Simulation summary

Formula & Symmetry & Theory & Result \\
\hline
La5Ga2P & Pnma & r2SCAN & La-5d N(EF) per eV per La atom 0.75; La-4f N(EF) per eV per La atom 0.083; Ga-4s N(EF) per eV per Ga atom 0.026; Ga-4p N(EF) per eV per Ga atom 0.60; P-3p N(EF) per eV per P atom 0.073 \\
HfZr2PdCu2Al3 & Amm2 & r2SCAN & Hf-5d N(EF) per eV per Hf atom 0.72; Zr-4d N(EF) per eV per Zr atom 0.80; Pd-4d N(EF) per eV per Pd atom 0.10; Cu-3d N(EF) per eV per Cu atom 0.15; Al-3p N(EF) per eV per Al atom 0.20 \\
monoclinic Ag2Pd4Ba3 & C2/m & r2SCAN & Ba-5d N(EF) per eV per Ba atom 0.33; Pd-4d N(EF) per eV per Pd atom 0.25; Ag-4d N(EF) per eV per Ag atom 0.055 \\
ScHfN2 & P4/mmm & r2SCAN & Sc-3d N(EF) per eV per Sc atom 0.31; Hf-5d N(EF) per eV per Hf atom 0.36; N-2p N(EF) per eV per N atom 0.071 \\
Sc2Nb3Ge4 & Pnma & r2SCAN & Sc-3d N(EF) per eV per Sc atom 0.30; Nb-4d N(EF) per eV per Nb atom 0.61; Ge-4s N(EF) per eV per Ge atom 0.005; Ge-4p N(EF) per eV per Ge atom 0.098 \\
Pt9Si2Sb & P4/mmm & r2SCAN & Pt-5d N(EF) per eV per Pt atom 0.50; Si-3p N(EF) per eV per Si atom 0.26; Sb-5s N(EF) per eV per Sb atom 0.080; Sb-5p N(EF) per eV per Sb atom 0.56 \\
hexagonal Rh6SrAs4 & P-6m2 & r2SCAN & Sr-4d N(EF) per eV per Sr atom 0.19; Rh-4d N(EF) per eV per Rh atom 0.61; As-4s N(EF) per eV per As atom 0.025; As-4p N(EF) per eV per As atom 0.27 \\
orthorhombic Ga5Co2La & Immm & r2SCAN & La-5d N(EF) per eV per La atom 0.41; La-4f N(EF) per eV per La atom 0.11; Co-3d N(EF) per eV per Co atom 0.97; Ga-4s N(EF) per eV per Ga atom 0.026; Ga-4p N(EF) per eV per Ga atom 0.24 \\
orthorhombic Au10Pt2La & Fmmm & r2SCAN & La-5d N(EF) per eV per La atom 0.47; La-4f N(EF) per eV per La atom 0.068; Pt-5d N(EF) per eV per Pt atom 0.45; Au-5d N(EF) per eV per Au atom 0.10 \\
Zr3MnNi8 & R3m & r2SCAN & Zr-4d N(EF) per eV per Zr atom 0.64; Mn-3d N(EF) per eV per Mn atom 0.29; Ni-3d N(EF) per eV per Ni atom 0.40 \\
Sr8Ga2Ge & C2/m & r2SCAN & Sr-4d N(EF) per eV per Sr atom 0.37; Ga-4s N(EF) per eV per Ga atom 0.021; Ga-4p N(EF) per eV per Ga atom 0.23; Ge-4s N(EF) per eV per Ge atom 0.016; Ge-4p N(EF) per eV per Ge atom 0.20 \\
hexagonal Sn4Rh6Sc & P-6m2 & r2SCAN & Sc-3d N(EF) per eV per Sc atom 0.54; Rh-4d N(EF) per eV per Rh atom 0.43; Sn-5s N(EF) per eV per Sn atom 0.053; Sn-5p N(EF) per eV per Sn atom 0.15 \\